A 2D sheet of PbI2 was studied in TPSS, where its electron affinity (EA) equals 3.9 eV.
A 2D sheet of W2S3Se (uniaxial Δa/a0 = +0.5%, with a the shortest lattice vector) was studied in DFT (LDA) (remark: doubtful), where its electron affinity (EA) equals 3.8 eV.
Within DFT-PBEsol, a 2D sheet of HfSSe is found to have an electron affinity (EA) of 5.1 eV.
A 2D sheet of Bi3SbTe6 (biaxial strain ε∥ = +2.4%) was studied in DFT-r2SCAN (remark: doubtful), where its electron affinity (EA) equals 4.6 eV.